Crystal & Space group & Method & Energy of formation [eV/atom] \\
\hline
Ir2BeB2 & No. 139 & GGA-PBE & -0.43 \\
K4ZnP2 & No. 166 & r²SCAN & -0.53 \\